Q: What does DFT (r2SCAN) give for V_O near the a-HfO₂/a-Al₂O₃ interface (z = 1.7 Å into a-HfO₂ (z = 0 at interface 2), bonding neighbors: 1 Al, 2 Hf) (remark: one site in one model; the glass itself may hold the carrier; not converged with the cell's size; the same calculation in HSE06 missed its lab check)?
A: The ε(0/-1) − E_VBM, a-HfO₂ is 4.01 eV.

Q: What does TASK give for a regular Hf atom (as a self-trapping site) near the interface of amorphous HfO2 on amorphous SiO2 (layer: amorphous HfO₂, distance from interface 1: 1.7 Å, bonded atoms: 6 O) (remark: one site in one model; the glass itself may hold the carrier; the same calculation in HSE06 missed its lab check)?
A: The ε(0/-1) − E_VBM, a-HfO₂ is 4.69 eV and the ε(-1/-2) − E_VBM, a-HfO₂ is 4.91 eV.